compound & symmetry & system & functional & remark & substitutional energy [eV] \\
\hline
CaZrTeO6 & P312 & S substituting for O, 1 in 18 & r2SCAN & - & 2.97 \\
Ba3Sc2BiO9 & P-3m1 & Ca substituting for Ba (site 2 of 2), 1 in 6 & rev-vdW-DF2 & doubtful: it includes the strain energy of another functional's geometry & 0.60 \\